Computed values

Pt$_3$SiGe$_4$ (R3m, #160)
functional: r2SCAN+SOC
density of states within about 0.2 eV of the Fermi level: 0.376 states/eV per atom

BaAgGa$_6$ (P4/mmm, #123)
functional: optB88-vdW
density of states within about 0.2 eV of the Fermi level: 0.322 states/eV per atom

InAl$_4$N$_2$As$_3$ (R3m, #160)
functional: hybrid DFT (HSE06)
density of states within about 0.2 eV of the Fermi level: 0.038 states/eV per atom

BaAgF$_6$ (R-3m, #166)
functional: DFT (r2SCAN)
density of states within about 0.2 eV of the Fermi level: 0.696 states/eV per atom

TaWSi$_2$As$_2$ (P4mm, #99)
functional: HISS
density of states within about 0.2 eV of the Fermi level: 0.158 states/eV per atom

ScTi$_2$Zn$_6$ (P6/mmm, #191), on the lattice of ScZr2Zn6
functional: DFT (r2SCAN)
density of states within about 0.2 eV of the Fermi level: 0.750 states/eV per atom

RePt5 (Cmmm)
functional: WC
density of states within about 0.2 eV of the Fermi level: 1.075 states/eV per atom

NbZrGe$_2$As$_2$ (P4mm, #99)
functional: DFT (r2SCAN)
density of states within about 0.2 eV of the Fermi level: 0.244 states/eV per atom
shear modulus (Hill average): 82.47 GPa
Young's modulus (Hill average): 204.7 GPa
elastic constant C11: 245.7 GPa
elastic constant C12: 75.22 GPa
elastic constant C13: 64.65 GPa

VRh (Pmma, #51), on the lattice of CrRh
functional: hybrid DFT (HSE06)
density of states within about 0.2 eV of the Fermi level: 0.805 states/eV per atom
mean Fermi velocity: 4.108 10⁵ m/s

LiAg$_2$Si (Fm-3m, #225), on the lattice of LiCu2Si
functional: DFT (PBEsol)
density of states within about 0.2 eV of the Fermi level: 0.191 states/eV per atom
mean Fermi velocity: 12.50 10⁵ m/s
Drude plasma energy (mean over directions): 8.318 eV
resistivity times mean free path, ρλ (mean over directions): 8.980 10⁻¹⁶ Ω m²

Zr$_3$NbGa$_2$N$_2$ (P3m1, #156), on the lattice of Ti3NbGa2N2
functional: r2SCAN+SOC
density of states within about 0.2 eV of the Fermi level: 0.394 states/eV per atom

LaNiAs (I4$_1$md, #109)
functional: OFR2
density of states within about 0.2 eV of the Fermi level: 0.518 states/eV per atom

Zr$_2$Sn (I4/mmm, #139)
functional: PBEsol+SOC
density of states within about 0.2 eV of the Fermi level: 0.812 states/eV per atom

Ti$_4$AgC$_2$Sb (P-6m2, #187)
functional: DFT (PBEsol)
density of states within about 0.2 eV of the Fermi level: 0.599 states/eV per atom
shear modulus (Hill average): 62.83 GPa
Young's modulus (Hill average): 164.3 GPa
elastic constant C11: 247.2 GPa
elastic constant C12: 113.4 GPa
elastic constant C13: 76.95 GPa

ZrAu$_5$P (P4/mmm, #123)
functional: r2SCAN+SOC
density of states within about 0.2 eV of the Fermi level: 0.540 states/eV per atom

η-AuSn$_4$ (Ccce, #68)
functional: MS0
density of states within about 0.2 eV of the Fermi level: 0.420 states/eV per atom